Calculated properties

Q: What does HSEsol give for Co$_{2}$Ge$_{4}$Hf$_{3}$ [C2/m, No. 12]?
A: The near-Fermi-level density of states (DOS, window half-width ≈ 0.2 eV) is 0.354 states/eV per atom.

Task: estimate the r²SCAN+SOC result for the (100) surface of VPt4Pd2 [C2/m] (8.6 Å film).
Answer: near-Fermi-level density of states (DOS, window half-width ≈ 0.2 eV) 1.109 states/eV per atom

Task: estimate the LDA result for HfNbSn [I4/mmm, No. 139].
Answer: near-Fermi-level density of states (DOS, window half-width ≈ 0.2 eV) 0.519 states/eV per atom

Q: What does HSEsol give for Ru$_{2}$V$_{3}$W (010) [Cmmm, No. 65] (slab thickness = 6.4 Å)?
A: The near-Fermi-level density of states (DOS, window half-width ≈ 0.2 eV) is 0.856 states/eV per atom.

Q: What does HSE06 give for NbRhRuSc (110) [F-43m, No. 216] (slab thickness = 6.7 Å)?
A: The near-Fermi-level density of states (DOS, window half-width ≈ 0.2 eV) is 0.416 states/eV per atom.

Task: estimate the r²SCAN result for the (110) surface of TiAuAl [I4mm] (8.3 Å film).
Answer: near-Fermi-level density of states (DOS, window half-width ≈ 0.2 eV) 0.846 states/eV per atom

Q: What does r²SCAN give for Al$_{6}$Co$_{5}$Ir (010) [Cmmm, No. 65] (slab thickness = 18.2 Å)?
A: The near-Fermi-level density of states (DOS, window half-width ≈ 0.2 eV) is 0.420 states/eV per atom.

Q: What does PBEsol give for the (001) surface of MnAu5Cu6 [Immm] (11.8 Å film)?
A: The near-Fermi-level density of states (DOS, window half-width ≈ 0.2 eV) is 0.419 states/eV per atom, the spin polarization ratio near the Fermi energy is -6.37 % and the maximum spin magnetic moment on a single atom is 3.788 μB.

Task: estimate the HSE06 result for Ag$_{4}$In [R-3m, No. 166] (remark: doubtful).
Answer: near-Fermi-level density of states (DOS, window half-width ≈ 0.2 eV) 0.233 states/eV per atom

Q: What does r²SCAN+SOC give for Mg$_{4}$Pt$_{3}$ (0001) [R-3m, No. 166] (slab thickness = 14.1 Å) (remark: doubtful)?
A: The near-Fermi-level density of states (DOS, window half-width ≈ 0.2 eV) is 0.342 states/eV per atom.

Q: What does vdW-DF2 give for a slab model of the (11-20) surface of GaTiZn (≈8-Å-thick layer)?
A: The near-Fermi-level density of states (DOS, window half-width ≈ 0.2 eV) is 0.746 states/eV per atom.

Task: estimate the WC result for CaLaPdAu [F-43m].
Answer: near-Fermi-level density of states (DOS, window half-width ≈ 0.2 eV) 0.616 states/eV per atom and average Fermi velocity 5.559 10⁵ m/s